First-principles data

[r2SCAN+rVV10] Ti3N2 (R3m, No. 160): N(E) within ~0.2 eV of E_F = 0.631 states/eV per atom
[HSE06 hybrid DFT] Fe7Pt2 (P-31m, No. 162): N(E) within ~0.2 eV of E_F = 0.354 states/eV per atom, spin polarization ratio near the Fermi energy = -33.15 %, maximum site-projected spin moment = 3.279 μ_B